Simulation summary

According to r2SCAN+rVV10, La2CuZn4Al3 (space group P-4m2) has a density of states within about 0.4 eV of the Fermi energy of 0.454 states/eV per atom. At the HSE06 level, cadmium at the magnesium position (14-fold site) in Ca2Mg3Y (space group P4/mmm) (site fraction 1/12) shows a density of states within about 0.4 eV of the Fermi energy of 0.718 states/eV per atom. According to rMS-RPBEl, the neutral lutetium self-interstitial in LuPdSn (space group P31m) (supercell size: 27 atoms) has a density of states within about 0.4 eV of the Fermi energy of 0.388 states/eV per atom. At the r2SCAN+SOC level, ZrPdAg (space group P4/nmm) shows a density of states within about 0.4 eV of the Fermi energy of 0.599 states/eV per atom. At the r2SCAN level, platinum at the ruthenium position in Ru2AlSi (space group P4/mmm) (site fraction 1/16) (remark: doubtful) shows a density of states within about 0.4 eV of the Fermi energy of 0.271 states/eV per atom. At the HSE06 level, a neutral Ge-on-Mo antisite in Nb4MoGe3 (space group C2/c) (32-atom cell) shows a density of states within about 0.4 eV of the Fermi energy of 0.430 states/eV per atom. According to r2SCAN, Y3Ag2Ga (space group P4/mmm) has a density of states within about 0.4 eV of the Fermi energy of 0.642 states/eV per atom. At the LDA level, Ag5ZnSb (space group P4/mmm) shows a density of states within about 0.4 eV of the Fermi energy of 0.350 states/eV per atom. At the vdW-DF level, Nb6SnGeC2 (space group Amm2) shows a density of states within about 0.4 eV of the Fermi energy of 0.517 states/eV per atom. At the PBEsol level, a neutral interstitial hydrogen atom in Ba2WInO6 (space group Fm-3m) (supercell size: 30 atoms) shows a density of states within about 0.4 eV of the Fermi energy of 0.502 states/eV per atom. According to r2SCAN+SOC, La2NiCuGe2 (space group P-6m2) has a density of states within about 0.4 eV of the Fermi energy of 0.639 states/eV per atom. At the HISS level, a neutral iridium-on-manganese antisite defect in TaMnIrRh (space group I-4m2) (supercell size: 32 atoms) shows a density of states within about 0.4 eV of the Fermi energy of 0.344 states/eV per atom, a spin polarisation of the electronic states near the Fermi level of -2.30 %, a total magnetic moment per cell of 4.984 Bohr magnetons and a maximum atom-resolved spin moment of 4.311 Bohr magnetons. According to HSE06, Pt substituting for Pd (site 1 of 3) in Pd4NiCuSn2 (space group Pmmm) (25% Pt) has a density of states within about 0.4 eV of the Fermi energy of 0.279 states/eV per atom. At the AM05 level, strontium at the lanthanum position in Mg9LaY2 (space group R-3m) (site fraction 1/4) shows a density of states within about 0.4 eV of the Fermi energy of 0.885 states/eV per atom. At the HSE06 level, Mn7P4 (space group P-6m2) shows a density of states within about 0.4 eV of the Fermi energy of 0.275 states/eV per atom, a spin polarisation of the electronic states near the Fermi level of -14.60 % and a maximum atom-resolved spin moment of 4.077 Bohr magnetons. According to MS-B86bl, HfTaNb6 (space group Amm2) has a density of states within about 0.4 eV of the Fermi energy of 1.366 states/eV per atom. According to SOGGA, copper at the palladium position (next to 8 Pd and 4 Te) in Pd5Au2Te (space group C2/m) (site fraction 1/20) has a density of states within about 0.4 eV of the Fermi energy of 0.582 states/eV per atom. At the HSE06 level, a neutral Si vacancy (next to 6 Ti) in Ti5MoC4Si2 (space group P3m1) (48-atom cell) shows a density of states within about 0.4 eV of the Fermi energy of 0.287 states/eV per atom. At the r2SCAN+D3(BJ) level, Nb4AgSnC2 (space group P-6m2) shows a density of states within about 0.4 eV of the Fermi energy of 0.512 states/eV per atom. At the HSE06 level, a neutral gallium-on-germanium antisite defect in GaGe2Sb (space group I-42d) (supercell size: 32 atoms) shows a density of states within about 0.4 eV of the Fermi energy of 0.116 states/eV per atom. According to PBEsol, yttrium at the lanthanum position (12-fold site) in La5Ag2Sn (space group I4/mcm) (site fraction 1/20) has a density of states within about 0.4 eV of the Fermi energy of 1.287 states/eV per atom. According to LDA, Hf4SnGe (space group P4/mcc) has a density of states within about 0.4 eV of the Fermi energy of 0.509 states/eV per atom. According to r2SCAN, manganese at the iridium position in Fe7Ir (space group P4/mmm) (site fraction 1/4) has a density of states within about 0.4 eV of the Fermi energy of 0.662 states/eV per atom, a spin polarisation of the electronic states near the Fermi level of -48.96 %, a total magnetic moment per cell of 81.96 Bohr magnetons and a maximum atom-resolved spin moment of 3.483 Bohr magnetons. At the HSE06 level, Zr5Si4 (space group P63/mcm) shows a density of states within about 0.4 eV of the Fermi energy of 0.379 states/eV per atom.